DFT results

With PBEsol, we obtain for the (110) surface of Ag3CuAl3 (I4mm) (8.4 Å film) an E_surf of 1.04 J m-2.
Calculations on Sr2AsAt (R-3m, No. 166) with HSE06 yield a calculated band-gap energy of 2.09 eV.
Calculations on PdPt9Al6 (Pm, No. 6) (far configuration) with PBEsol yield a near-Fermi-level density of states (DOS, window half-width ≈ 0.4 eV) of 0.292 states/eV per atom and an energy of the pair relative to the two isolated defects of -0.020 eV.
Calculations on NaNiO2(010) (P21/c, No. 14) (thickness t = 9.0 Å) with HSE06 yield a highest spin magnetic moment among all atomic sites of 1.595 Bohr magnetons.
Calculations on a Ga-on-Zn substitution (site 1 of 2) in MgHgZn2Te4 (I-4, No. 82) (1 in every 8 substituted) with DSH (remark: doubtful) yield a total magnetic moment per cell of 1 Bohr magnetons.
Calculations on V6B3C (C2/m, No. 12) with MACE-MPA-0 (machine-learned potential) yield a volume of 10.2 Å^3/atom.
With rVV10, we obtain for a 2D form of SbSeCl (P63mc, No. 186) (number of layers: 1) (remark: doubtful) an ionization potential (IP) of 6.90 eV.
Calculations on Zr2Ru3In (P4/mmm) with r2SCAN+D3(BJ)-ATM yield a near-Fermi-level density of states (DOS, window half-width ≈ 0.4 eV) of 0.374 states/eV per atom.
Calculations on a 2D form of ZrSnSSe3 (Pmn21, No. 31) (number of layers: 1) with rev-vdW-DF2 yield an E_form of -0.79 eV per atom.
With HISS, we obtain for a neutral missing Na atom (next to 2 F and 5 O) in Na2SVO4F3 (P-1, No. 2) (44 atoms/cell) a calculated gap between the highest occupied and lowest unoccupied levels of 0.914 eV, a total magnetic moment per cell of 7 Bohr magnetons and a highest spin magnetic moment among all atomic sites of 1.643 Bohr magnetons.
Calculations on ZrTiGeSi3(100) (C2, No. 5) (thickness t = 4.3 Å) with WC yield a near-Fermi-level density of states (DOS, window half-width ≈ 0.2 eV) of 0.452 states/eV per atom.
Calculations on LaCu2Zn4(101) (I4/mmm, No. 139) (thickness t = 4.0 Å) with r2SCAN+D3(BJ)+SOC yield a vacuum work function of 4.32 eV.
Calculations on the (100) surface of ZrCuGa (Pnma) (9.7 Å film) with r²SCAN yield a vacuum work function of 4.68 eV.
Calculations on a neutral missing Zn atom (site 1 of 3) in Sr4Zn3Ga (Pmm2, No. 25) (32 atoms/cell) with r²SCAN yield a maximum host-atom displacement of 0.160 Å.
With HSE06, we obtain for Mg2BiVO6 (Cmcm) a calculated widest band gap in the vicinity of the Fermi level of 4.744 eV and a calculated gap between the highest occupied and lowest unoccupied levels of 4.744 eV.
With PET-MAD-S 1.6 (machine-learned potential), we obtain for Zr substituting for Y (next to 12 Y) in CaY3 (P-6m2) (1 in 27) a substitution energy E_sub of 0.45 eV.
With r2SCAN+rVV10, we obtain for TiSiO4 (P63mc) a m_e* of 2.92 mₑ.
Calculations on Pd2Pt3Te (C2/m, No. 12) with PBEsol yield a mass density of 15.99 g cm⁻³, an average nearest-neighbor distance of 2.725 Å, a lattice parameter a of 8.315 Å, a unit-cell edge length b of 4.735 Å, a lattice parameter c of 5.597 Å and a lattice parameter β (conventional cell) of 119.2 °.
With SG4, we obtain for a Li-on-Ga substitution in Sc2Cu3Ga (R-3m, No. 166) (1 in every 4 substituted) a near-Fermi-level density of states (DOS, window half-width ≈ 0.4 eV) of 0.826 states/eV per atom.
With PBEsol, we obtain for TiTaNi2Al4 (Pmm2, No. 25) a volume of 14.2 Å^3/atom.
With HSE06, we obtain for LaRuCo2(11-20) (R3m, No. 160) (thickness t = 6.2 Å) a near-Fermi-level density of states (DOS, window half-width ≈ 0.2 eV) of 0.353 states/eV per atom, a spin polarisation near the Fermi level of -10.65 % and a highest spin magnetic moment among all atomic sites of 2.265 Bohr magnetons.
With GFN1-xTB (tight binding), we obtain for SnGeSi4 (P3m1, No. 156) a B_0 of 73 GPa.
Calculations on MgNb2Ir3 (P4/mmm, No. 123) with rVV10 yield a near-Fermi-level density of states (DOS, window half-width ≈ 0.2 eV) of 0.810 states/eV per atom.
Calculations on SrAu2Sn2(010) (P21/m, No. 11) (thickness t = 6.9 Å) with HSE06 yield a near-Fermi-level density of states (DOS, window half-width ≈ 0.2 eV) of 0.448 states/eV per atom.
With BLYP, we obtain for the (11-20) surface of La2CoAlO6 (R-3) (8.0 Å film) a CBM depth below vacuum of 4.34 eV.
Calculations on MnRh5Cu2(100) (I4/mmm, No. 139) (thickness t = 5.6 Å) with PET-OMat-S (machine-learned potential) yield an E_surf of 2.13 J m-2.
Calculations on Rb2LiAlH6 (Fm-3m) with HSE06 yield a calculated band-gap energy of 3.29 eV.
With HSE06, we obtain for Cs2PdS2(100) (Cmc21, No. 36) (thickness t = 7.4 Å) an ionization potential (IP) of 2.94 eV.
Calculations on a Ga-on-Co substitution in CoPtGeSi (Pmc21, No. 26) (1 in every 8 substituted) with r2SCAN+SOC yield a near-Fermi-level density of states (DOS, window half-width ≈ 0.4 eV) of 0.280 states/eV per atom.
Calculations on a neutral Hf-on-Pd antisite (14-fold site) in Hf3Pd4 (R-3, No. 148) (hafnium-rich, 28 atoms/cell) with PBEsol yield an E_f of 0.56 eV.
With r2SCAN+rVV10, we obtain for Zr4N4At3I (Fmm2, No. 42) a calculated band-gap energy of 1.17 eV.
With HSE06, we obtain for the (110) surface of Hf2ZrNi (P4/mmm) (11.2 Å film) a near-Fermi-level density of states (DOS, window half-width ≈ 0.2 eV) of 0.714 states/eV per atom.